crystal & system & functional & remark & log₁₀ of the equilibrium fractional surface coverage of the undissociated molecule at 250 °C, reactions excluded \\
\hline
amorphous HfO2 with 6.7 OH per nm² & HfCl4 adsorbed on a full inhibitor layer of methanethiol (bound by MeSH + OH* → CH3S* + H2O; 3.3 per nm²), 1.19 nm² cell, gas at 10 Pa & transition-state theory on ωB97M-V//r2SCAN+rVV10 & not checked against measurements; one patch of a glass that a learned potential made; with estimated vibrations & 0.0 \\